[PET-OMat-S (machine-learned potential)] KBe4As3 in P4/mmm, neutral K vacancy, vs. pure elements, 32 atoms/cell: defect formation energy = 1.57 eV
[SCAN] B3PAsSb in Cm: mean electron mass = 0.29 m_e
[hybrid DFT (HSE06)] MgZn6O7 in I-4m2, Al replacing Zn (site 1 of 3), x_Al = 8.33%: theoretical widest gap near the Fermi level = 2.057 eV, theoretical gap between filled and empty levels = 0.000 eV
[DFT (PBEsol)] (010)-oriented Ag2AsSe3 surface in Imm2, d_slab = 18.0 Å: work function = 5.23 eV
[DFT (LDA)] In6NP2As3 in P1, neutral In vacancy (site 2 of 6), vs. pure elements, 24 atoms/cell (remark: doubtful: it includes the strain energy of another functional's geometry): defect formation energy = 3.72 eV
[hybrid DFT (HSE06)] Mg2AuZn3 in R-3m: bulk modulus = 80 GPa
[DFT (r2SCAN)] (10-10)-oriented HfRuGa surface in P-62m, d_slab = 6.1 Å: mean distance to the nearest neighbour = 2.589 Å, distance between the film's outermost nuclei = 4.597 Å, shortest distance between two atoms = 2.432 Å
[GW (G₀W₀@HSE06)] Na2HOBr in P21/m, neutral H vacancy, 30-atom host supercell (remark: doubtful): theoretical widest gap near the Fermi level = 5.568 eV
[DFT (LDA)] SrPt4As6 in C2/c, Te replacing As (site 1 of 3), 1 of 24 replaced (remark: doubtful: it includes the strain energy of another functional's geometry): substitution energy = 0.67 eV
[DFT (r2SCAN)] TaMo3Se4Te4 in Cm, neutral Mo vacancy (site 1 of 3), 24-atom host supercell: density of states within about 0.4 eV of the Fermi level = 0.455 states/eV per atom
[DFT (PBEsol)] MgAgInTe3 in P1: volume = 33.2 Å³/atom
[DFT (r2SCAN)] (100)-oriented BaCaCdPAs surface in Cmc21, d_slab = 4.4 Å: electron affinity = 1.56 eV
[SevenNet-l3i5 (machine-learned potential)] Zr4NbN5 in R-3m, neutral C interstitial, vs. pure elements, 30 atoms/cell: defect formation energy = 2.97 eV
[DFT (r2SCAN)] La2AuSb4 in P-4m2, neutral Au vacancy, vs. pure elements, 28 atoms/cell: defect formation energy = 1.15 eV
[DFT (PBEsol)] Pd2P2O7 in C2/c: theoretical widest gap near the Fermi level = 0.871 eV, theoretical gap between filled and empty levels = 0.871 eV
[hybrid DFT (HSE06)] AuZnGe in F-43m, (110) surface, 8.6 Å film (remark: doubtful): density of states within about 0.2 eV of the Fermi level = 0.353 states/eV per atom
[HISS] (110)-oriented Nb5Mn4Ru surface in P4/mmm, d_slab = 6.5 Å (remark: doubtful): work function = 4.37 eV
[rev-vdW-DF2] (11-20)-oriented CdAlSbS surface in R3m, d_slab = 10.6 Å: electron affinity = 4.26 eV
[PET-OMat-S (machine-learned potential)] (11-20)-oriented La2CoRhO6 surface in R-3, d_slab = 5.6 Å: surface energy = 0.94 J/m2
[DFT (PBEsol)] isoferroplatinum (FePt3), Si replacing Fe, 1 of 8 replaced (remark: not the ground state): substitution energy = -0.65 eV
[AM05] InGaZnO4 in R3m, Pb replacing In, 1 of 4 replaced (remark: doubtful: the k-mesh, or the interpolation on it, may be too coarse): net spin moment of the cell = 0.090 μB, largest spin moment on one atom = 0.022 μB
[DFT (PBEsol)] (010)-oriented La3NiSi3 surface in Imm2, d_slab = 8.7 Å: work function = 3.19 eV
[HSEsol+SOC] (100)-oriented MgCd2S3 surface in Cmc21, d_slab = 6.1 Å: ionization energy = 6.88 eV
[hybrid DFT (HSE06)] ordered SnGe0.5Si1.5N4 in R3m, Ce replacing Sn (4-fold site), 1 of 4 replaced: theoretical widest gap near the Fermi level = 2.057 eV, theoretical gap between filled and empty levels = 2.057 eV
[DFT (r2SCAN)] TiNb in P4/nmm: volume = 17.6 Å³/atom
[hybrid DFT (HSE06)] ordered Mg0.375Cd0.375Zn0.25Se in P-4, neutral Se vacancy (next to 2 Cd, 1 Mg and 1 Zn), vs. pure elements, 32 atoms/cell (remark: doubtful: it includes the strain energy of another functional's geometry): defect formation energy = 3.08 eV
[DFT (PBEsol)] (010)-oriented CaAg2ZnF8 surface in C2/m, d_slab = 10.3 Å: density of states within about 0.2 eV of the Fermi level = 0.503 states/eV per atom
[SCAN+rVV10] V5GaB2 in I4/mcm, neutral H interstitial, vs. pure elements, 32 atoms/cell (remark: doubtful: it includes the strain energy of another functional's geometry): defect formation energy = -1.04 eV
[DFT (r2SCAN)] Nb2Cu in P4/nmm: lattice constant a = 3.266 Å, lattice constant c = 9.038 Å, density = 8.592 g/cm³, mean distance to the nearest neighbour = 2.699 Å, shortest distance between two atoms = 2.614 Å
[optB86b-vdW] Ti2AlC MAX phase in P63/mmc, Nb substituting for Ti, 1 in 16: density of states within about 0.4 eV of the Fermi level = 0.406 states/eV per atom
[hybrid DFT (HSE06)] (100)-oriented Ba2HoTaO6 surface in I4/m, d_slab = 5.9 Å: theoretical band gap = 4.52 eV
[hybrid DFT (HSE06)] Zn2Cr3GaSe8 in R-3m, neutral Zn vacancy, vs. pure elements, 28 atoms/cell (remark: not the ground state; doubtful: it includes the strain energy of another functional's geometry): defect formation energy = 3.08 eV